Simulation summary

[B3LYP-D4/C-PCM] TS1 for Si–O cleavage by HF in the SiO2 cluster model Si(OH)2F-OSi(OH)3 in aqueous solution, 1 further explicit water, etchant at 1 mol/L, associative path; at this point: Si-F forms and H transfer: Si–O_LG distance (LG: leaving group) = 1.637 Å, absolute value of the imaginary frequency = 194 cm⁻¹, forming Si–F bond distance = 2.121 Å, ∠(forming bond, bond to LG) = 85 degrees
[B3LYP-D4/C-PCM] the first transition state in the aqueous cleavage of the Si-O bond of Si((CH2)3NH2)(OH)2-OSiH3 (a cluster model of a low-k film or a silane's monolayer) by water (helped by H3PO4), 3 further explicit waters, etchant at 1 mol/L, associative path; at this point: Si-O forms and H transfer: Si–O_LG distance (LG: leaving group) = 1.769 Å, absolute value of the imaginary frequency = 152 cm⁻¹, forming Si–O bond distance = 1.866 Å, ∠(forming bond, bond to LG) = 169 degrees
[B3LYP-D4/C-PCM] the third transition state in the aqueous cleavage of the Si-O bond of Si(OSiH3)F2-OSiH3 (a cluster model of SiO2) by HF2⁻, 4 further explicit waters, etchant at 1 mol/L, associative path; at this point: H transfer: Si–O_LG distance (LG: leaving group) = 1.857 Å, absolute value of the imaginary frequency = 486 cm⁻¹
[B3LYP-D4/C-PCM] the first transition state in the aqueous cleavage of the Si-O bond of Si-OH at a bridgehead of the cage Si(OSiH2O)3SiH (a cluster model of SiO2) by water, 3 further explicit waters, in pure water, associative path; at this point: Si-O forms: Si–O_LG distance (LG: leaving group) = 1.642 Å, absolute value of the imaginary frequency = 83 cm⁻¹, forming Si–O bond distance = 2.163 Å, ∠(forming bond, bond to LG) = 82 degrees
[B3LYP-D4/C-PCM] first transition state in the aqueous cleavage of the Si-O bond of SiH2(SiH3)-OH (a cluster model of silicon) by water (helped by H3PO4), 3 further explicit waters, etchant at 1 mol/L, associative path; at this point: Si-O forms and H transfer: Si–O_LG distance (LG: leaving group) = 1.830 Å, absolute value of the imaginary frequency = 334 cm⁻¹, forming Si–O bond distance = 2.156 Å, ∠(forming bond, bond to LG) = 177 degrees
[B3LYP-D4/C-PCM] first transition state in the aqueous cleavage of the Si-O bond of Si(CH3)2-O in the ring Si(CH3)2O(SiH2O)3 (a cluster model of a low-k organosilicate) by OH⁻, 3 further explicit waters, etchant at 1 mol/L, associative path; at this point: Si-O forms: Si–O_LG distance (LG: leaving group) = 1.669 Å, absolute value of the imaginary frequency = 117 cm⁻¹, forming Si–O bond distance = 2.513 Å, ∠(forming bond, bond to LG) = 81 degrees
[B3LYP-D4/C-PCM] second transition state in the aqueous cleavage of the Si-O bond of Si(OH)3-OSi(NH2)3 (a cluster model of silicon oxynitride) by water (helped by H3PO4), 3 further explicit waters, etchant at 1 mol/L, associative path; at this point: 2 H transfers: Si–O_LG distance (LG: leaving group) = 1.907 Å, absolute value of the imaginary frequency = 523 cm⁻¹
[ωB97X-D3(BJ)] post-reactive complex for Si(CH3)(OCH3)3 + Al(CH3)3 → Si(CH3)2(OCH3)2 + Al(CH3O)(CH3)2 (ligand exchange, gas phase), singlet state: Si-O internuclear distance for the bond broken in going from reactants to products = 2.95 Å, MBO(Si–O) for the bond broken during the reaction = 0.04, Al-C internuclear distance for the bond broken in going from reactants to products = 4.00 Å, MBO(Al–C) for the bond broken during the reaction = 0.00, Si-C bond distance (bond that forms during the reaction) = 1.84 Å, Mayer bond order of the Si–C bond formed in the reaction = 1.23
[B3LYP-D4/C-PCM] second transition state in the aqueous cleavage of the Si-O bond of Si(CH3)2-O in the ring Si(CH3)2O(SiH2O)3 (a cluster model of a low-k organosilicate) by HF2⁻, 3 further explicit waters, etchant at 1 mol/L, associative path; at this point: Si-O breaks and H transfer: Si–O_LG distance (LG: leaving group) = 2.151 Å, absolute value of the imaginary frequency = 139 cm⁻¹
[B3LYP-D4/C-PCM] second intermediate in the aqueous cleavage of the Si-O bond of SiF3-OAl(OH)3⁻ (a cluster model of a silicate of Al) by H3PO4, 3 further explicit waters, etchant at 1 mol/L, associative path; at this point: adduct: Si–O_LG distance (LG: leaving group) = 1.709 Å
[B3LYP-D4/C-PCM] first reaction intermediate formed when the H2F3⁻ ion cleaves the Si-O bond of Si(OSiH3)3-OSiH3 (a model cluster for SiO2) in aqueous solution, 3 further explicit waters, etchant at 1 mol/L, associative path; at this point: adduct: Si–O_LG distance (LG: leaving group) = 1.747 Å, silicon–fluorine distance in the new bond = 1.778 Å, ∠(new ligand–central atom–leaving group) = 180 degrees
[B3LYP-D4/C-PCM] intermediate in the aqueous cleavage of the Si-O bond of Si(CH3)2F-OSiH3 (a cluster model of a low-k organosilicate) by water (helped by H3PO4), 3 further explicit waters, etchant at 1 mol/L, associative path; at this point: adduct: Si–O_LG distance (LG: leaving group) = 1.701 Å
[B3LYP-D4/C-PCM] second transition state in the aqueous cleavage of the Si-O bond of Si(OH)3-OB(OH)3⁻ (a cluster model of borosilicate glass) by water (helped by NH3), 3 further explicit waters, etchant at 1 mol/L, associative path; at this point: H transfer: Si–O_LG distance (LG: leaving group) = 1.799 Å, absolute value of the imaginary frequency = 830 cm⁻¹
[B3LYP-D4/C-PCM] the third transition state in the aqueous cleavage of the Si-O bond of SiF3-OGa(OH)2(H2O) (a cluster model of a silicate of Ga) by F⁻, 3 further explicit waters, etchant at 1 mol/L, associative path; at this point: Si-O forms: Si–O_LG distance (LG: leaving group) = 1.713 Å, absolute value of the imaginary frequency = 80 cm⁻¹, forming Si–O bond distance = 2.961 Å, ∠(forming bond, bond to LG) = 72 degrees
[B3LYP-D4/C-PCM] second transition state in the aqueous cleavage of the Si-O bond of SiF3-OAl(OH)2(H2O) (a cluster model of a silicate of Al) by H3PO4, 3 further explicit waters, etchant at 1 mol/L, associative path; at this point: 2 H transfers: Si–O_LG distance (LG: leaving group) = 1.663 Å, absolute value of the imaginary frequency = 692 cm⁻¹
[B3LYP-D4/C-PCM] first intermediate in the aqueous cleavage of the Si-O bond of Si(OH)3-OPO(OH)2 (a cluster model of phosphosilicate glass) by H2F3⁻, 3 further explicit waters, etchant at 1 mol/L, associative path; at this point: adduct: Si–O_LG distance (LG: leaving group) = 1.679 Å, silicon–fluorine distance in the new bond = 1.712 Å, ∠(new ligand–central atom–leaving group) = 92 degrees
[B3LYP-D4/C-PCM] the first intermediate in the aqueous cleavage of the Si-O bond of Si(OSiH3)2(CH3)-OSiH3 (a cluster model of a low-k organosilicate) by HF with H3O⁺, 3 further explicit waters, etchant at 1 mol/L, its parts already together, associative path; at this point: adduct: Si–O_LG distance (LG: leaving group) = 1.802 Å, silicon–fluorine distance in the new bond = 1.875 Å, ∠(new ligand–central atom–leaving group) = 176 degrees
[B3LYP-D4/C-PCM] first intermediate in the aqueous cleavage of the Si-O bond of Si(CH3)F2-OSiH3 (a cluster model of a low-k organosilicate) by HF, 3 further explicit waters, etchant at 1 mol/L, associative path; at this point: adduct: Si–O_LG distance (LG: leaving group) = 1.687 Å